1. bare buckled-dimer Si(100)-p(2×2) + Br (8.5 nm⁻²), recoil ejection of Br from the surface, kick along the outward normal to the Br atom, which has 1 Br-Si bond to the surface and is outermost, 1.18 nm² cell at 0 K, one trajectory after a recoil of 3.668 eV, the departing fragment being the kicked atoms with any ligands that hung on them, less any that have broken away: r²SCAN molecular dynamics fragment rise at 356.63 fs 3.51 Å, fragment rise at 436.13 fs 4.00 Å
2. F-modified W(110) (7.1 F nm⁻² added to the bare surface), recoil ejection of W from the surface, kick along the outward normal to the W atom, which has 10 W-W and 2 W-F bonds to the surface and lies 1.55 Å below the highest atom, 0.85 nm² cell at 0 K, one trajectory after a recoil of 11.98 eV, the departing fragment being the kicked atoms with any ligands that hung on them, less any that have broken away: r²SCAN molecular dynamics fragment rise at 15.68 fs 0.54 Å, fragment rise at 33.09 fs 1.06 Å, fragment rise at 51.88 fs 1.54 Å, fragment rise at 74.77 fs 2.07 Å, fragment rise at 97.65 fs 2.52 Å, fragment rise at 127.07 fs 3.00 Å
3. O-modified Al(110) (1.1 O nm⁻² added to the bare surface), recoil ejection of AlO from the surface, recoil of 6.105 eV along the outward normal given to the entire AlO group with the ligands it shares with neighbours, 6 Al–Al and 2 O–Al bonds to the surface, Al 0.43 Å beneath the top atom, cell area 0.90 nm², 0 K, one trajectory, leaving fragment counted as the kicked atoms and ligands that stayed on, excluding any that detached: r²SCAN molecular dynamics fragment rise at 103.42 fs 3.51 Å, fragment rise at 127.47 fs 4.01 Å, fragment rise at 186.27 fs 4.51 Å
4. hydroxylated α-Al2O3(0001), with 15.3 bridging OH per nm², then modified (OH replaced by Cl: 15.3 per nm²), recoil ejection of Al2Cl5 from the surface, kick along the outward normal to the group Al2Cl5 as a whole, which has 2 Al-Cl bonds to the surface and whose Al lies 1.71 Å below the highest atom, 1.37 nm² cell at 0 K, one trajectory after a recoil of 3.395 eV, the departing fragment being the kicked atoms with any ligands that hung on them, less any that have broken away: r²SCAN molecular dynamics fragment rise at 32.04 fs 0.53 Å, fragment rise at 65.04 fs 1.03 Å, fragment rise at 98.04 fs 1.50 Å, fragment rise at 137.04 fs 2.02 Å, fragment rise at 176.04 fs 2.51 Å, fragment rise at 218.04 fs 3.00 Å
5. fluorinated monoclinic HfO2(001), with 7.6 bridging F per nm², then modified (added HF: 0.9 per nm²), recoil ejection of HfF from the surface, 14.12 eV kick of the HfF group as a whole away from the surface along its normal, attached through 4 Hf-O and 2 Hf-F bonds, Hf 1.74 Å below the topmost atom, 1.06 nm² cell at 0 K, one trajectory, fragment = kicked atoms with any co-departing ligands, minus dropped ones: r²SCAN molecular dynamics (remark: may be off, as the trajectory didn't conserve energy well) fragment rise at 155.8 fs 3.51 Å, fragment rise at 193.3 fs 4.02 Å, fragment rise at 226.3 fs 4.50 Å, fragment rise at 259.3 fs 5.01 Å, fragment rise at 295.3 fs 5.52 Å, fragment rise at 337.29 fs 6.00 Å
6. fluorinated rutile GeO2(110), with 5.6 terminal F and 5.6 bridging F per nm², recoil ejection of GeF from the surface, kick along the outward normal to the group GeF as a whole with ligands that it shared with its neighbours, which has 4 Ge-O, 1 Ge-F and 1 F-Ge bonds to the surface and whose Ge lies 1.96 Å below the highest atom, 1.07 nm² cell at 0 K, one trajectory after a recoil of 18.0 eV, the departing fragment being the kicked atoms with any ligands that hung on them, less any that have broken away: r²SCAN molecular dynamics fragment rise at 101.33 fs 3.51 Å